First-principles data

1. twin boundary in NiSi (MnP-type, twin plane (012)): DFT-r2SCAN shortest Ni–Ni interatomic distance 2.42 Å, shortest Ni-Si contact 2.24 Å, shortest Si–Si interatomic distance 2.45 Å